HSE06 hybrid DFT run on KSrBiHfO6 in F-43m finished: calculated minimum vertical gap between the valence and conduction bands = 3.28 eV, calculated electronic band gap E_g with SOC included = 3.28 eV, calculated E_g^dir (with SOC) = 3.33 eV
HSE06 hybrid DFT run on HfRhCuSn in F-43m finished: calculated minimum vertical gap between the valence and conduction bands = 1.42 eV, calculated electronic band gap E_g with SOC included = 0.00 eV
r2SCAN meta-GGA run on CaRu2O6 in P-31m finished: calculated minimum vertical gap between the valence and conduction bands = 1.26 eV
HSE06 hybrid DFT run on Cs4NiAs2 in R-3m finished: calculated minimum vertical gap between the valence and conduction bands = 1.80 eV
HSE06 hybrid DFT run on CsGa3S5 in P21/c finished: calculated minimum vertical gap between the valence and conduction bands = 4.01 eV, calculated electronic band gap E_g with SOC included = 4.01 eV
r²SCAN+rVV10 run on Cs2EuCl4 in I4/mmm finished: calculated minimum vertical gap between the valence and conduction bands = 0.98 eV
HSE06 hybrid DFT run on Sr2Ru3O10 in P-1 finished: calculated minimum vertical gap between the valence and conduction bands = 1.63 eV
HSE06 hybrid DFT run on FeMo6Se8 in P1 finished: calculated minimum vertical gap between the valence and conduction bands = 0.50 eV
r2SCAN meta-GGA run on RaZnAm2O5 in I4/mcm finished: calculated minimum vertical gap between the valence and conduction bands = 0.13 eV, calculated electronic band gap E_g with SOC included = 0.00 eV
HSE06 hybrid DFT run on LaCeO2Te in I4mm finished: calculated minimum vertical gap between the valence and conduction bands = 2.94 eV
r2SCAN meta-GGA run on Na3PdH5 in P4/mbm finished: calculated minimum vertical gap between the valence and conduction bands = 2.78 eV
HSE06 hybrid DFT run on ZrRhCuSn in F-43m finished: calculated minimum vertical gap between the valence and conduction bands = 1.47 eV, calculated electronic band gap E_g with SOC included = 0.17 eV, calculated E_g^dir (with SOC) = 1.43 eV
HSE06 hybrid DFT run on PuICl6 in C2/m finished: calculated minimum vertical gap between the valence and conduction bands = 0.79 eV
HSE06 hybrid DFT run on C11H10N2O6 in P-1 finished: calculated minimum vertical gap between the valence and conduction bands = 3.38 eV, calculated electronic band gap E_g with SOC included = 3.36 eV
HSE06 hybrid DFT run on Ca2CePaP4 in P2/m finished: calculated minimum vertical gap between the valence and conduction bands = 0.85 eV
r²SCAN+U run on MgVP2O7 in P21/c finished: calculated minimum vertical gap between the valence and conduction bands = 3.17 eV